transition-state theory on rev-vdW-DF2//r²SCAN+rVV10 (no better than guessing on published processes) run on Si(100)-(2×1) with H-Si-Si-H dimers versus OH-terminated amorphous SiO2 (4.1 groups/nm²), initial uptake of bis(cyclopentadienyl)ruthenium with no inhibitor, at 10 Pa precursor (remark: this method missed its lab check on sticking probabilities; first steps on ideal surfaces, not a film's selectivity; one patch of a glass that a learned potential made; the slab has a lower form; this approach missed its lab check on selectivity) finished: decadic logarithm of the rate of uptake on H-terminated Si normalised to that on SiO2 (150 °C) = -1.2, decadic logarithm of the rate of uptake on H-terminated Si normalised to that on SiO2 (250 °C) = -1.2, decadic logarithm of the rate of uptake on H-terminated Si normalised to that on SiO2 (350 °C) = -1.5